{"formula": "Ga₆NSbP₂As₂", "sg": "Pm", "xc": "DFT-PBEsol", "remark": "doubtful: the cell and its end members may not have kept one structure", "mixing energy relative to Ga₆NP₃As₂ and Ga₆NSb₃As₂ in the Pm structure [meV per atom]": 19.60}